Simulation summary

Compound  System  Theory  Isotropic hyperfine parameter A_iso of ¹⁴N [MHz]  Axial part b of the ¹⁴N hyperfine interaction (A∥ = a_iso + 2b) [MHz]  C_Q(¹⁴N) [MHz]  net spin within the atom's Voronoi cell [electrons]
AlN (aluminum nitride)  Al-site Ga paired with Al-site Zn (GaAl–ZnAl), charge +1, spin 1, about Cs symmetry, nucleus: N with 2 Al at 1.90 Å, 1 Ga at 1.98 Å and 1 Zn at 2.11 Å, 3.25 Å from the atom with the most spin  DD-PBE0 on HSE06 geometries  7.62  13.0  4.79  0.557